DFT results

Formula; Symmetry; System; Functional; Remark; Isotropic hyperfine parameter a for ²⁷Al [MHz]; ²⁷Al dipolar hyperfine coupling b (A∥ = a_iso + 2b) [MHz]
wurtzite AlN; P63mc; S on N's site next to S on N's site, charge -1, spin 1/2, about Cs symmetry, nucleus: Al with 3 N at 1.89 to 1.90 Å and 1 S at 2.25 Å, with the most spin; PBEsol on HSE06 geometries; the isotropic part lacks core polarization; 246; 27.2
alpha-Al2O3; -; oxygen–germanium complex (O_i–Ge_Al), charge 0, spin 1/2, about C1 symmetry, nucleus: Al with 7 O at 1.85 to 2.15 Å, 1.87 Å from the atom with the most spin; DD-PBE0 on HSE06 geometries; "this charge is never the stable one; the isotropic part lacks core polarization"; -32.2; 0.97